{"formula": "Mg6Se5S", "sg": "C2/m", "xc": "r2SCAN", "rms displacement along one axis at 0 K (Mg) [Å]": 0.062, "rms displacement along one axis at 0 K (Se) [Å]": 0.042, "rms displacement along one axis at 0 K (S) [Å]": 0.053}
{"formula": "Ba2Hf3S8", "sg": "C2/m", "xc": "r2SCAN+rVV10", "rms displacement along one axis at 0 K (Ba) [Å]": 0.041, "rms displacement along one axis at 0 K (Hf) [Å]": 0.035, "rms displacement along one axis at 0 K (S) [Å]": 0.053}
{"formula": "Mg3RuO6", "sg": "R-3", "xc": "r2SCAN", "rms displacement along one axis at 0 K (Mg) [Å]": 0.053, "rms displacement along one axis at 0 K (Ru) [Å]": 0.031, "rms displacement along one axis at 0 K (O) [Å]": 0.056}
{"formula": "2H delafossite AgInO2", "xc": "r2SCAN", "rms displacement along one axis at 0 K (Ag) [Å]": 0.046, "rms displacement along one axis at 0 K (In) [Å]": 0.034, "rms displacement along one axis at 0 K (O) [Å]": 0.053}
{"formula": "GdP", "sg": "Fm-3m", "xc": "r2SCAN", "rms displacement along one axis at 0 K (Gd) [Å]": 0.033, "rms displacement along one axis at 0 K (P) [Å]": 0.048}
{"formula": "Mg6GeO8", "sg": "Fm-3m", "xc": "r2SCAN", "rms displacement along one axis at 0 K (Mg) [Å]": 0.048, "rms displacement along one axis at 0 K (Ge) [Å]": 0.032, "rms displacement along one axis at 0 K (O) [Å]": 0.050}
{"formula": "LuSBr", "sg": "Pmmn", "xc": "r2SCAN+rVV10", "rms displacement along one axis at 0 K (Lu) [Å]": 0.035, "rms displacement along one axis at 0 K (S) [Å]": 0.050, "rms displacement along one axis at 0 K (Br) [Å]": 0.051}
{"formula": "chalcopyrite AgAlTe2", "xc": "r2SCAN+rVV10", "rms displacement along one axis at 0 K (Ag) [Å]": 0.053, "rms displacement along one axis at 0 K (Al) [Å]": 0.055, "rms displacement along one axis at 0 K (Te) [Å]": 0.042}
{"formula": "MgGeN2", "sg": "I-42d", "xc": "r2SCAN", "rms displacement along one axis at 0 K (Mg) [Å]": 0.049, "rms displacement along one axis at 0 K (Ge) [Å]": 0.033, "rms displacement along one axis at 0 K (N) [Å]": 0.050}
{"formula": "Ba2GeTe2Se2", "sg": "P21/m", "xc": "r2SCAN+rVV10", "rms displacement along one axis at 0 K (Ba) [Å]": 0.044, "rms displacement along one axis at 0 K (Ge) [Å]": 0.043, "rms displacement along one axis at 0 K (Te) [Å]": 0.046, "rms displacement along one axis at 0 K (Se) [Å]": 0.046}
{"formula": "BaGd2Te4", "sg": "Pnma", "xc": "r2SCAN+rVV10", "rms displacement along one axis at 0 K (Ba) [Å]": 0.042, "rms displacement along one axis at 0 K (Gd) [Å]": 0.038, "rms displacement along one axis at 0 K (Te) [Å]": 0.040}
{"formula": "Y2CdGe2", "sg": "P4/mbm", "xc": "r2SCAN", "rms displacement along one axis at 0 K (Y) [Å]": 0.038, "rms displacement along one axis at 0 K (Cd) [Å]": 0.045, "rms displacement along one axis at 0 K (Ge) [Å]": 0.041}
{"formula": "K3Ca2UTe6", "sg": "C2/m", "xc": "r2SCAN+rVV10", "rms displacement along one axis at 0 K (K) [Å]": 0.065, "rms displacement along one axis at 0 K (Ca) [Å]": 0.056, "rms displacement along one axis at 0 K (U) [Å]": 0.032, "rms displacement along one axis at 0 K (Te) [Å]": 0.042}
{"formula": "AgAsSeO6", "sg": "P312", "xc": "r2SCAN", "rms displacement along one axis at 0 K (Ag) [Å]": 0.047, "rms displacement along one axis at 0 K (As) [Å]": 0.035, "rms displacement along one axis at 0 K (Se) [Å]": 0.034, "rms displacement along one axis at 0 K (O) [Å]": 0.054}
{"formula": "YMgInS4", "sg": "Imma", "xc": "r2SCAN", "rms displacement along one axis at 0 K (Y) [Å]": 0.042, "rms displacement along one axis at 0 K (Mg) [Å]": 0.063, "rms displacement along one axis at 0 K (In) [Å]": 0.040, "rms displacement along one axis at 0 K (S) [Å]": 0.053}
{"formula": "SnSb2Te4", "sg": "R-3m", "xc": "r2SCAN+rVV10", "rms displacement along one axis at 0 K (Sn) [Å]": 0.047, "rms displacement along one axis at 0 K (Sb) [Å]": 0.045, "rms displacement along one axis at 0 K (Te) [Å]": 0.042}